DFT results

Crystal; System; Method; Remark; Molecular adsorption energy (negative if bound) [eV]
bare Cu(111) slab; bis(cyclopentadienyl)nickel adsorbed, 0.88 nm² cell; optB88-vdW//r2SCAN+rVV10; not checked against measurements; -0.89
amorphous SiO₂ surface with an OH density of 4.1 nm⁻²; (1,3-cyclohexadiene)(methylcyclopentadienyl)iridium adsorbed, 1.45 nm² cell; rev-vdW-DF2//r2SCAN+rVV10; "not checked against measurements; one patch of a glass that a learned potential made; the slab has a lower form"; -1.01